DFT results

formula, symmetry, theory, result
SrCdInGa2, I-4m2, r²SCAN, imaginary dielectric function ε2 (interband only) at 0.5 eV 24; imaginary dielectric function ε2 (interband only) at 0.75 eV 20; imaginary dielectric function ε2 (interband only) at 1 eV 24; imaginary dielectric function ε2 (interband only) at 1.25 eV 25; imaginary dielectric function ε2 (interband only) at 1.5 eV 22; imaginary dielectric function ε2 (interband only) at 2 eV 27
CaAgAu2Ga, I-4m2, r²SCAN, imaginary dielectric function ε2 (interband only) at 0.5 eV 93; imaginary dielectric function ε2 (interband only) at 0.75 eV 47; imaginary dielectric function ε2 (interband only) at 1 eV 28; imaginary dielectric function ε2 (interband only) at 1.25 eV 24; imaginary dielectric function ε2 (interband only) at 1.5 eV 24; imaginary dielectric function ε2 (interband only) at 2 eV 11
Ag₂Mg₄Ba, No. 166, r²SCAN, imaginary dielectric function ε2 (interband only) at 0.5 eV 53; imaginary dielectric function ε2 (interband only) at 0.75 eV 33; imaginary dielectric function ε2 (interband only) at 1 eV 24; imaginary dielectric function ε2 (interband only) at 1.25 eV 23; imaginary dielectric function ε2 (interband only) at 1.5 eV 24; imaginary dielectric function ε2 (interband only) at 2 eV 19
Zr4ZnP, P4/mcc, r²SCAN, imaginary dielectric function ε2 (interband only) at 3 eV 12; imaginary dielectric function ε2 (interband only) at 5 eV 8.7
TlAuS2, P4/mbm, r2SCAN+rVV10, imaginary dielectric function ε2 (interband only) at 3 eV 11; imaginary dielectric function ε2 (interband only) at 5 eV 8.7
Ti3Ru2Sn3, P-62m, r²SCAN, imaginary dielectric function ε2 (interband only) at 0.5 eV 50; imaginary dielectric function ε2 (interband only) at 0.75 eV 48; imaginary dielectric function ε2 (interband only) at 1 eV 49; imaginary dielectric function ε2 (interband only) at 1.25 eV 43; imaginary dielectric function ε2 (interband only) at 1.5 eV 31; imaginary dielectric function ε2 (interband only) at 2 eV 30
CoHfSi, No. 129, r²SCAN, imaginary dielectric function ε2 (interband only) at 0.5 eV 7.8; imaginary dielectric function ε2 (interband only) at 0.75 eV 29; imaginary dielectric function ε2 (interband only) at 1 eV 33; imaginary dielectric function ε2 (interband only) at 1.25 eV 28; imaginary dielectric function ε2 (interband only) at 1.5 eV 38; imaginary dielectric function ε2 (interband only) at 2 eV 19
SnGa₆, No. 125, r²SCAN, imaginary dielectric function ε2 (interband only) at 3 eV 8.5; imaginary dielectric function ε2 (interband only) at 5 eV 1.9